solid Zr(C5Me5)(C7H15N2)(Me)2 (C7H15N2 has SMILES CCN=C[N-]C(C)(C)C), crystalline molecular solid, P21/c, 4 formula units per primitive unit cell, crystallographic disorder removed in the model; rev-vdW-DF2; d_avg(Zr–N) 2.301 Å; d_avg(Zr–C) 2.459 Å; min. intermol. H-H dist. 2.08 Å; closest approach of carbon and hydrogen atoms in different molecules 2.90 Å; min. intermol. C-C dist. 3.53 Å
solid Zr(C7H13N2)2(NMe2)2 (C7H13N2 has SMILES CN=C(C)C=C(C)[N-]C), molecular crystal, space group P21/c, 4 formula units per primitive cell; rev-vdW-DF2; d_avg(Zr–N) 2.228 Å; min. intermol. H-H dist. 2.09 Å; closest approach of carbon and hydrogen atoms in different molecules 2.78 Å; min. intermol. C-C dist. 3.49 Å